Simulation summary

Formula	Space group	Case	Theory	Remark	Isotropic hyperfine constant a_iso of vanadium-51 [MHz]	b(⁵¹V) (A∥ = a + 2b) [MHz]
rutile GeO2	P42/mnm	vanadium (V, which isn't a vacancy) on Ge's site, charge 0, spin 1/2, about D2h symmetry, nucleus: V with 6 O at 1.91 to 1.92 Å, part of the defect and with the most spin	DD-PBE0 on HSE06 geometries	transition-metal guests' couplings missed their lab check; the orbital term is left out, and may be large	-107	-109
4H-SiC	P63mc	vanadium (V, which isn't a vacancy) on Si's site next to interstitial H, 4H polytype, charge +1, spin 1/2, on the quasi-cubic site of Si, about C1 symmetry, nucleus: V with 1 H at 1.85 Å, 4 C at 1.89 to 2.19 Å and 3 Si at 2.55 to 2.62 Å, part of the defect and with the most spin	DD-PBE0 on HSE06 geometries	transition-metal guests' couplings missed their lab check; the orbital term is left out, and may be large	-102	-85.0